Si-O bond of Si(OH)₃-OC₂H₅ (model cluster of deposited SiO₂) cleaved in water by H₃PO₄, 3 further explicit waters, etchant at 1 mol/L, associative path by LC-ωPBE-D3(BJ)/SMD//B3LYP-D4 (remark: this method missed its lab check) → Gibbs free energy barrier at 25 °C (largest rise from the reactants or any preceding minimum) 59.3 kJ mol⁻¹, log₁₀(k_TST/s⁻¹) per bond (25 °C, [etchant] = 1 M) 2.4
acid-hydrolytic rupture of the Si–N linkage of SiF₃-N(SiH₃)₂ (a molecular model of silicon nitride) by H₃O⁺ in aqueous media, 1 further explicit water, etchant at 1 mol/L, an alternative to the lowest path found, associative path by PBE0-D3(BJ)/SMD//B3LYP-D4 (remark: this method missed its lab check; with so few waters the barrier may be far off; ωB97M-V's Si-N barriers are far below those from measured etch rates) → Gibbs free energy barrier at 25 °C (largest rise from the reactants or any preceding minimum) 89.9 kJ mol⁻¹
wet-chemical oxidation of the silicon–germanium bond in Si(GeH₃)(SiH₃)(OH)–GeH₃ (SiGe cluster model) by aqueous peracetic acid, 3 further explicit waters, etchant at 1 mol/L, an alternative to the lowest path found, one-step oxidation by ωB97M-V/C-PCM//B3LYP-D4 (remark: this method missed its lab check; a structure keeps a stray imaginary mode; ωB97M-V's barriers for Ge and SiGe are far above those from measured etch rates) → Gibbs free energy barrier at 25 °C (largest rise from the reactants or any preceding minimum) 110.4 kJ mol⁻¹
SiH₃-H Si-H oxidation by H₂O₂ with NH₃, aqueous, 3 further explicit waters, etchant at 1 mol/L, its parts already together, multistep oxidation by r2SCAN-D4/SMD//B3LYP-D4 (remark: this method missed its lab check) → Gibbs free energy barrier at 25 °C (largest rise from the reactants or any preceding minimum) 65.0 kJ mol⁻¹, base-10 logarithm of the per-bond Eyring rate in s⁻¹ at 25 °C and a pre-associated etchant concentration of 1 mol L⁻¹ 1.4
the aqueous cleavage of the Hf-O bond of Hf(OH)3-OY(OH)2(H2O) (a cluster model of doped or mixed HfO2) by H2O2 (keeping its O-O bond), 3 further explicit waters, etchant at 1 mol/L, an alternative to the lowest path found, a path on which the metal first binds the new group by r2SCAN-D4/SMD//B3LYP-D4 (remark: this method missed its lab check; the metal has fewer neighbors than in many solids, so may react far more easily than its film; the metal may hold too few waters; ωB97M-V's barriers on metals are below measured ones; forms with a further bridge, which can be much lower, were left out) → Gibbs free energy barrier at 25 °C (largest rise from the reactants or any preceding minimum) 59.9 kJ mol⁻¹
the aqueous cleavage of the Si-O bond of SiF3-OSi(OH)3 (a cluster model of SiO2) by water (helped by acetic acid), 3 further explicit waters, etchant at 1 mol/L, an alternative to the lowest path found, associative path by ωB97M-V/SMD//B3LYP-D4 (remark: this method missed its lab check) → Gibbs free energy barrier at 25 °C (largest rise from the reactants or any preceding minimum) 37.0 kJ mol⁻¹
H₃PO₄-promoted aqueous hydrolysis of the B–O bond in the borosilicate glass model cluster BF₂–OSi(OH)₃, 3 further explicit waters, etchant at 1 mol/L, associative path by ωB97M-V/SMD//B3LYP-D4 (remark: this method missed its lab check; a deeper minimum may come first, from which it would be higher) → Gibbs free energy barrier at 25 °C (largest rise from the reactants or any preceding minimum) 44.4 kJ mol⁻¹, log₁₀(k_TST/s⁻¹) per bond (25 °C, [etchant] = 1 M) 5.0
the aqueous cleavage of the In-N bond of InCl2(H2O)-NHIn(OH)2(H2O) (a cluster model of InN) by water, 3 further explicit waters, in pure water, hydrolysis by ωB97M-V/SMD//B3LYP-D4 (remark: this method missed its lab check; the metal has fewer neighbors than in many solids, so may react far more easily than its film; the metal may hold too few waters; ωB97M-V's barriers on metals are below measured ones; forms with a further bridge, which can be much lower, were left out) → Gibbs free energy barrier at 25 °C (largest rise from the reactants or any preceding minimum) 59.9 kJ mol⁻¹, log10 of the pseudo-first-order Eyring rate constant per bond in s⁻¹ at 25 °C in pure water 2.3
aqueous oxidation of the Si-B bond of SiF3-BH3⁻ (a cluster model of boron-doped silicon) by peracetic acid, 3 further explicit waters, etchant at 1 mol/L, an alternative to the lowest path found, one-step oxidation by LC-ωPBE-D3(BJ)/SMD//B3LYP-D4 (remark: this method missed its lab check) → Gibbs free energy barrier at 25 °C (largest rise from the reactants or any preceding minimum) 133.0 kJ mol⁻¹
Si–Si bond rupture in aqueous medium with F⁻ as the etching species (silicon represented by the cluster Si(SiH₃)F₂–SiH₃), 6 further explicit waters, etchant at 1 mol/L, an alternative to the lowest path found, associative path by ωB97M-V/SMD//B3LYP-D4 (remark: this method missed its lab check) → Gibbs free energy barrier at 25 °C (largest rise from the reactants or any preceding minimum) 62.4 kJ mol⁻¹
the aqueous cleavage of the Si-Si bond of SiH2-Si on an edge of a ten-atom cage cut from silicon and capped with H, as on a (100) face (a cluster model of silicon) by HF with H3O⁺, 3 further explicit waters, etchant at 1 mol/L, its parts already together, direct path with no adduct by LC-ωPBE-D3(BJ)/SMD//B3LYP-D4 (remark: this method missed its lab check) → Gibbs free energy barrier at 25 °C (largest rise from the reactants or any preceding minimum) 144.7 kJ mol⁻¹, base-10 logarithm of the per-bond Eyring rate in s⁻¹ at 25 °C and a pre-associated etchant concentration of 1 mol L⁻¹ -12.6
the aqueous cleavage of the V-O bond of VO(OH)2-OVO(OH)2 (a cluster model of V2O5) by H2O2 (keeping its O-O bond), 3 further explicit waters, etchant at 1 mol/L, a path on which the metal first binds the new group by PBE0-D3(BJ)/SMD//B3LYP-D4 (remark: this method missed its lab check; the metal has fewer neighbors than in many solids, so may react far more easily than its film; the metal may hold too few waters; ωB97M-V's barriers on metals are below measured ones; forms with a further bridge, which can be much lower, were left out) → Gibbs free energy barrier at 25 °C (largest rise from the reactants or any preceding minimum) 54.8 kJ mol⁻¹, log₁₀(k_TST/s⁻¹) per bond (25 °C, [etchant] = 1 M) 3.2
the aqueous cleavage of the Si-N bond of Si(NH2)3-N(CH3)SiH3 (a cluster model of SiCN) by H3PO4, 3 further explicit waters, etchant at 1 mol/L, associative path by LC-ωPBE-D3(BJ)/SMD//B3LYP-D4 (remark: this method missed its lab check; probably overstates the barrier, as another protonated group would leave first; ωB97M-V's Si-N barriers are far below those from measured etch rates) → activation free energy at 25 °C (largest rise from the reactants or any earlier minimum, on or off the pathway) 60.5 kJ mol⁻¹, log₁₀(k_TST/s⁻¹) per bond (25 °C, [etchant] = 1 M) 2.2
the aqueous oxidation of the Si-Si bond of Si(SiH3)3-SiH3 (a cluster model of silicon) by peracetic acid with HF, 3 further explicit waters, etchant at 1 mol/L, its parts already together, an alternative to the lowest path found, one-step oxidation by r2SCAN-D4/SMD//B3LYP-D4 (remark: this method missed its lab check; a structure keeps a stray imaginary mode) → Gibbs free energy barrier at 25 °C (largest rise from the reactants or any preceding minimum) 85.5 kJ mol⁻¹
aqueous oxidation of the Ge-Ge bond of GeH3-GeH3 (a cluster model of germanium) by ClO⁻, 3 further explicit waters, etchant at 1 mol/L, one-step oxidation by LC-ωPBE-D3(BJ)/SMD//B3LYP-D4 (remark: this method missed its lab check; only the oxidant's O transfer was searched, and its Cl transfer may be much faster; ωB97M-V's barriers for Ge and SiGe are far above those from measured etch rates) → Gibbs free energy barrier at 25 °C (largest rise from the reactants or any preceding minimum) 161.0 kJ mol⁻¹, log₁₀(k_TST/s⁻¹) per bond (25 °C, [etchant] = 1 M) -15.4
reaction in which H₃PO₄ cleaves the Sn–N bond of SnF₃-NHSn(OH)₃, a model fragment of an oxidised tin nitride surface, in an aqueous medium, 3 further explicit waters, etchant at 1 mol/L, a path on which the metal first binds the new group by r2SCAN-D4/SMD//B3LYP-D4 (remark: this method missed its lab check; the metal has fewer neighbors than in many solids, so may react far more easily than its film; the metal may hold too few waters; ωB97M-V's barriers on metals are below measured ones; forms with a further bridge, which can be much lower, were left out) → Gibbs free energy barrier at 25 °C (largest rise from the reactants or any preceding minimum) 92.4 kJ mol⁻¹, log₁₀(k_TST/s⁻¹) per bond (25 °C, [etchant] = 1 M) -3.4